Calculated properties

| Compound | Space group | Case | Method | Result |
|---|---|---|---|---|
| CsMg4SbBi2 | P4/mmm | - | HISS | computed energy gap 1.5 eV |
| ZrV2C | Cmcm | on the lattice of NbV2C | mBEEF | DOS near E_F (about ±0.2 eV) 0.728 states/eV per atom |